[rev-vdW-DF2] solid Ga(C8H14NO)(NMe2)2 (C8H14NO has SMILES CC([O-])=CC(C)=NC(C)C), P21/c phase, molecular solid, 4 formula units in each primitive cell: lowest optical phonon frequency at Γ = 27 cm^-1